compound & case & theory & remark & result \\
\hline
H-passivated Si(111) with a single H on every outermost Si atom & reaction Si-H* + SiCl4 → Si-SiCl3* + HCl (ligand exchange on a hydrogen-ended surface), 1.15 nm² surface cell & r²SCAN+rVV10 & its k-points omit Γ, so the gap may be too wide & vacuum-aligned highest occupied eigenvalue of the initial slab -5.05 eV; position of the initial slab's lowest empty electronic state relative to E_vac -3.62 eV; E_HOMO − E_vac of the slab after the reaction step with any gaseous product removed -5.36 eV \\
(0001)-oriented β-Si3N4 capped with F and NH at respective areal densities of 6.0 and 6.0 per nm² & etch step (*N)2(*NH)SiF + H2O(g) → (*N)2SiF(OH)···*NH2 (H2O adding across the Si-N back bond (to *NH)), 1.50 nm² supercell & r²SCAN+rVV10 & one edge is a state of the slab's back & pre-reaction highest occupied energy level of the slab with respect to vacuum -6.26 eV; lowest unoccupied orbital energy of the initial slab on the absolute vacuum scale -1.67 eV \\
(100)-oriented Si0.5Ge0.5 with every surface dimer passivated as Si–OH and Ge–H, on alternate sides of the dimer row & etch step (*Ge)(*GeH)(*Si)Si(OH) + HCl(g) → (*Ge)(*GeH)(*Si)SiCl + H2O(g) (HCl replacing OH), reactant geometry at Si: r(Si–O) = 1.66, r(Si–Si) = 2.36, r(Si–Ge) = 2.40 and 2.47 Å, scissile bond 1.66 Å, A_cell = 1.22 nm² & r²SCAN+rVV10 & its k-points omit Γ, so the gap may be too wide; one random arrangement of the alloy & pre-reaction highest occupied energy level of the slab with respect to vacuum -4.73 eV; lowest unoccupied orbital energy of the initial slab on the absolute vacuum scale -3.24 eV; vacuum-referenced energy of the slab's highest occupied state after reaction and desorption of any volatile product -4.92 eV \\
4H-SiC(0001), with one H on each top Si atom & etch step (*C)3SiH + F(g) → (*C)3Si• + HF(g) (F• taking H), 0.98 nm² cell & r²SCAN+rVV10 & on the hexagonally stacked one of this polytype's two terraces & pre-reaction highest occupied energy level of the slab with respect to vacuum -6.14 eV; lowest unoccupied orbital energy of the initial slab on the absolute vacuum scale -3.29 eV; vacuum-referenced energy of the slab's highest occupied state after reaction and desorption of any volatile product -5.37 eV; bottom of the slab's unoccupied states relative to vacuum at the end of the step, with any evolved gas removed -3.63 eV \\
fluorinated monoclinic HfO2(001) with a bridging F density of 7.6 nm⁻², after HF adsorption at 5.7 nm⁻² & surface unit cell of 1.05 nm² & HSE06//r²SCAN+rVV10 & a rebuilt layer, which a real surface needn't reach; the starting surface has a lower form & E_HOMO of the slab (vs. vacuum level) -8.74 eV; absolute conduction band edge energy of the slab (vacuum scale) -2.94 eV \\
SiOCH, modeled as methylated amorphous SiO2 with 2.8 Si-CH3 and 1.4 OH per nm² & inhibitor layer of aniline (bound by aniline → C6H6N* + H*, opening a bond of the surface), grafting density 0.7 molecules/nm², 1.45 nm² simulation cell & r²SCAN+rVV10 & one patch of a glass that a learned potential made; sensitive to the site; the slab may have a lower form; this layer may not form & absolute energy of the slab's highest occupied level (vs. vacuum) -5.40 eV; lowest unoccupied state of the slab, referenced to vacuum -1.27 eV \\
clean InP(110) & reaction H2S(g) → SH* + H* (dissociative adsorption; SH goes to the In atom and H to the P atom) at two top atoms that surface each other across a trough (bare In and bare P), 1.47 nm² cell & r²SCAN+rVV10 & its k-points omit Γ, so the gap may be too wide & vacuum-aligned highest occupied eigenvalue of the initial slab -5.61 eV; position of the initial slab's lowest empty electronic state relative to E_vac -3.66 eV \\
Ge(110), with one H on each top Ge atom & etch step (*Ge)(*GeH)2GeH + NH3(g) → (*Ge)(*GeH)GeH(NH2) + *GeH2 (NH3 breaking the Ge-Ge chain bond), 1.36 nm² cell & r²SCAN+rVV10 & its k-points omit Γ, so the gap may be too wide & pre-reaction highest occupied energy level of the slab with respect to vacuum -4.97 eV; lowest unoccupied orbital energy of the initial slab on the absolute vacuum scale -2.84 eV \\
clean (101) surface of anatase TiO2 with 2.6 O nm⁻² exchanged for F at a ratio of 2 F per O & surface unit cell of 1.16 nm² & HSE06//r²SCAN+rVV10 & - & E_HOMO of the slab (vs. vacuum level) -9.57 eV; absolute conduction band edge energy of the slab (vacuum scale) -5.69 eV \\
a-Al2O3 (7.2 OH/nm²) & full inhibitor layer of benzotriazole (bound by benzotriazole + OH* → C6H4N3* + H2O), grafting density 3.6 molecules/nm², 1.11 nm² simulation cell & r²SCAN+rVV10 & one patch of a glass that a learned potential made; the slab has a lower form & absolute energy of the slab's highest occupied level (vs. vacuum) -5.61 eV; lowest unoccupied state of the slab, referenced to vacuum -2.43 eV \\
initially clean wurtzite-structure ZnO(10-10) after S-for-O substitution at 6.0 nm⁻² & surface unit cell of 1.34 nm² & HSE06//r²SCAN+rVV10 & - & E_HOMO of the slab (vs. vacuum level) -6.51 eV; absolute conduction band edge energy of the slab (vacuum scale) -4.45 eV \\
clean (-111) facet of m-ZrO2 & surface unit cell of 1.33 nm² & HSE06//r²SCAN+rVV10 & - & E_HOMO of the slab (vs. vacuum level) -7.54 eV; absolute conduction band edge energy of the slab (vacuum scale) -2.34 eV \\
pristine AlN(11-20) & neutral Si atom on Al's site, 1.07 nm² surface cell & r²SCAN+rVV10 & its k-points omit Γ, so the gap may be too wide; the reference has a trapped carrier, so it depends on that one's depth & highest occupied level of the slab (with Si in the third atomic layer, relative to vacuum) -3.43 eV; lowest unoccupied level of the slab (with Si in the third atomic layer, relative to vacuum) -2.42 eV; highest occupied level of the slab (with Si in the fifth atomic layer, relative to vacuum) -3.27 eV; lowest unoccupied level of the slab (with Si in the fifth atomic layer, relative to vacuum) -2.50 eV \\
GaN(10-10) surface with one OH on every surface Ga atom and one H on every surface N atom & etch step *Ga + *OH + HF(g) → *Ga-F + H2O(g) (HF turning OH into H2O), 0.99 nm² supercell & r²SCAN+rVV10 & - & vacuum-referenced energy of the slab's highest occupied state after reaction and desorption of any volatile product -6.79 eV; bottom of the slab's unoccupied states relative to vacuum at the end of the step, with any evolved gas removed -3.91 eV; change in supercell dipole along the outward surface normal, from the pre-reaction surface to the post-reaction surface free of gaseous products -0.14 e Å \\